First-principles data

trigonal AlGa5In2P8 (space group P3m1, no. 156), Li_i (q = 0) center, 48-atom supercell, elemental reference states | MACE-MPA-0+D3(BJ) (machine-learned potential) | formation enthalpy -0.26 eV
tetragonal In2Co(101) (space group I4/mcm, no. 140), 6.3-Å-thick slab | PBEsol+SOC | DOS within ~0.2 eV of EF 0.769 states/eV per atom | maximum absolute site-resolved orbital moment m_orb 0.082 μ_B
monoclinic SnGeBi4Se8 (space group Cm, no. 8) | PET-MAD-S 1.6+D3(BJ) (machine-learned potential) | wavenumber of the lowest-lying optical phonon at the Brillouin zone centre (negative if imaginary) 34.07 cm-1
orthorhombic W9VNbTa (space group Imm2, no. 44) | PET-MAD-S 1.6 (machine-learned potential) | cell volume per atom 16.1 Å3/atom
trigonal MnBa3Sb2O6 (space group P-3m1, no. 164) | DFT (LDA) (remark: doubtful: it includes the strain energy of another functional's geometry) | formation energy per atom -2.22 eV per atom
trigonal Ba3Fe3Si2NbO14 (space group P321, no. 150), Ga_Si center, 1 in every 4 substituted | r2SCAN+rVV10 (remark: not the ground state) | total spin magnetic moment of the cell 29 μ_B | maximum site-projected spin moment 3.855 μ_B
tetragonal Sn6InRh4(001) (space group I-42m, no. 121), 14.5-Å-thick slab | r2SCAN+SOC | surface energy σ 0.98 J/m2
CaMgP (space group I4/mmm), Zn substituting for Mg, 1 in 10 | HSEsol | computed HOMO-LUMO gap 0.056 eV